With optB88-vdW, we obtain for GaSc3N4 [Pm] (remark: doubtful: it includes the strain energy of another functional's geometry) a heat of formation of -1.59 eV/atom.
Calculations on Sb₂STe₂ [No. 160] with SevenNet-l3i5+D3(BJ) (machine-learned potential) yield a heat of formation of -0.19 eV/atom.